Calculated properties

## CrB4 (chromium tetraboride) in Immm, #71, ε_biax = -1.6% in the (001) plane
PET-OMAD-S (machine-learned potential) results
energy relative to the unstrained cell: 7.248 meV/atom
mean in-plane stress, positive in tension: -10.39 GPa

## Cs2PtF4Cl2 in I4/mmm, +2% uniaxial strain along [001], other dimensions held
r²SCAN+SOC results
energy relative to the unstrained cell: 0.529 meV/atom
uniaxial stress, positive in tension: 0.354 GPa

## ordered AlP0.5Sb0.5 in Pmc2_1, #26, +1.2% uniaxial strain parallel to [001]
DFT-r2SCAN results
energy relative to the unstrained cell: 1.502 meV/atom
uniaxial stress, positive in tension: 1.627 GPa

## ZnO2 (zinc peroxide) in Pa-3, #205, (001) in-plane biaxial strain of +3%, no out-of-plane cell relaxation
AM05 results
energy relative to the unstrained cell: 16.97 meV/atom
mean in-plane stress, positive in tension: 8.298 GPa

## ε1-copper germanide, ε_biax = +1.5% in the (001) plane
r²SCAN+SOC results
remark: doubtful
energy relative to the unstrained cell: 2.892 meV/atom

## RbScGeCl6 in P312, -1.5% biaxial strain in the (10-10) plane
GAM results
energy relative to the unstrained cell: 1.246 meV/atom
mean in-plane stress, positive in tension: -0.266 GPa

## CGa4O4 in I-4, #82, +1% uniaxial strain parallel to [110]
DFT-r2SCAN results
energy relative to the unstrained cell: 0.511 meV/atom
uniaxial stress, positive in tension: 1.281 GPa

## ZrSe3 (zirconium triselenide) in P2_1/m, #11, -1% uniaxial strain parallel to [010]
rVV10 results
energy relative to the unstrained cell: 0.884 meV/atom
uniaxial stress, positive in tension: -1.121 GPa

## BaBi2S5Sr in Cm, #8, shear strain of +3.6% between the [100] and [010] directions
DFT-r2SCAN results
energy relative to the unstrained cell: 2.950 meV/atom
shear stress: 0.888 GPa

## CoPt3 in Pm-3m, +3% biaxial strain in the (001) plane
MEAM (force field) results
energy relative to the unstrained cell: 16.69 meV/atom
mean in-plane stress, positive in tension: 6.449 GPa

## ordered Bi2Te1.5S1.5 in Pmn2_1, #31, shear strain of +2.25% between the [010] and [100] directions
r²SCAN+D3(BJ) results
energy relative to the unstrained cell: 0.083 meV/atom
shear stress: 0.027 GPa

## Cs2HgPo2 in C2/m, #12, +1% uniaxial strain parallel to [001]
DFT-PBEsol results
energy relative to the unstrained cell: 0.205 meV/atom
uniaxial stress, positive in tension: 0.091 GPa

## ordered Si0.5Ge0.5 in P3m1, #156, ε_biax = +4.5% in the (0001) plane
DFT-r2SCAN results
energy relative to the unstrained cell: 51.50 meV/atom
mean in-plane stress, positive in tension: 7.849 GPa

## GaH6Y in R-3m, #166, ε_biax = -1% in the (0001) plane
PET-OMAD-S (machine-learned potential) results
energy relative to the unstrained cell: 0.838 meV/atom
mean in-plane stress, positive in tension: -1.736 GPa

## GeLi2MgTe4 in I-4, #82, (001) in-plane biaxial strain of +2%, no out-of-plane cell relaxation
CHGNet 0.3.0 (machine-learned potential) results
energy relative to the unstrained cell: 3.437 meV/atom
mean in-plane stress, positive in tension: 0.857 GPa

## scheelite-type yttrium orthovanadate in I4_1/a, #88, +2% uniaxial strain parallel to [001]
DFT-PBEsol results
energy relative to the unstrained cell: 2.266 meV/atom
uniaxial stress, positive in tension: 3.083 GPa

## Al2SeSn in I-42d, #122, ε_biax = +2% in the (110) plane
PET-MAD-S 1.6 (machine-learned potential) results
energy relative to the unstrained cell: 6.885 meV/atom
mean in-plane stress, positive in tension: 2.032 GPa

## Al3BN4 in P-43m, #215, ε_biax = +1% in the (110) plane
r²SCAN+D4 results
energy relative to the unstrained cell: 3.118 meV/atom
mean in-plane stress, positive in tension: 5.419 GPa

## In3AlAs4 in P3m1, +1.5% biaxial strain in the (0001) plane
r²SCAN+D3(BJ)-ATM results
energy relative to the unstrained cell: 4.978 meV/atom
mean in-plane stress, positive in tension: 1.948 GPa

## Ta (tantalum metal) in Im-3m, #229, +2% uniaxial strain parallel to [001]
PET-OMat-S (machine-learned potential) results
energy relative to the unstrained cell: 1.855 meV/atom
uniaxial stress, positive in tension: 1.718 GPa

## BrLi10N3 in P-6m2, #187, ε_biax = +2% in the (0001) plane
DFT-r2SCAN results
energy relative to the unstrained cell: 3.153 meV/atom
mean in-plane stress, positive in tension: 2.394 GPa

## HKRb2Te in P4/mmm, #123, +3% uniaxial strain parallel to [100]
WC results
energy relative to the unstrained cell: 2.640 meV/atom
uniaxial stress, positive in tension: 0.892 GPa

## Föppl-structure lithium peroxide, (0001) in-plane biaxial strain of +1.6%, no out-of-plane cell relaxation
DFT-r2SCAN results
energy relative to the unstrained cell: 1.627 meV/atom
mean in-plane stress, positive in tension: 3.439 GPa

## PuCl3 (plutonium trichloride) in P6_3/m, #176, ε_biax = +3% in the (0001) plane
PET-OMat-S (machine-learned potential) results
energy relative to the unstrained cell: 4.708 meV/atom
mean in-plane stress, positive in tension: 0.785 GPa